Calculated properties

With r²SCAN, we obtain for a Ni-for-Ir substitution (4-fold site) in BaIr2Sn2 intermetallic [Cmme] (1 out of 12) a cell length a of 6.564 angstrom, a b-axis length of 6.513 angstrom, a lattice parameter c of 10.87 angstrom, a mean dopant–neighbour distance over the 4 closest atoms of 2.600 angstrom and a relative change in volume per atom of -0.112 %. Calculations on a free-standing 2D crystal of titanium disulphide [P63mc] (3-layer slab) with HSE06+D3 (remark: doubtful) yield an ionization energy of 6.24 eV.